Simulation summary

Crystal; Space group; Functional; Result
Ta2V3P2; C2/m; r²SCAN; "unscreened plasma energy of free electrons 3.36 eV; least unscreened plasma energy over polarisations 3.18 eV; lowest plasmon 21.76 eV; plasmonic quality −ε1/ε2 at 633 nm 0.01; sunlight absorbed by an opaque piece 41 %; daylight through a 10 nm film 21 %"
Sm2Pt3Ge5; Ibam; r²SCAN; "plasma frequency 3.00 eV; rms Fermi velocity 5.12 ×10⁵ m/s; resistivity times mean free path 29.9 ×10⁻¹⁶ Ω m²; lowest plasma frequency 2.23 eV; highest plasma frequency 3.54 eV; resistivity times mean free path along best axis 22.1 ×10⁻¹⁶ Ω m²"